First-principles data

Within HSE06-D3(BJ)//r2SCAN+rVV10, the etch step *In + *OH + HF(g) + HF(g) → *In-F + HF(g) + H2O(g) (HF turning OH into H2O, with a second HF as the proton's relay, with its F going to In) on amorphous InGaZnO4 with 6.9 OH per nm² (1.16 nm² cell) (remark: not checked against measurements; a higher saddle may lie on the way; one patch of a glass that a learned potential made; the saddle covers only a later part of the step; the surface is metastable, as it has a lower form) is found to have an activation barrier from the start of the path of 0.12 eV, a transition-state energy vs. reactants at infinite separation of -1.69 eV and an overall activation barrier including product desorption (maximum energy increase from any state to a subsequent one) of 1.37 eV.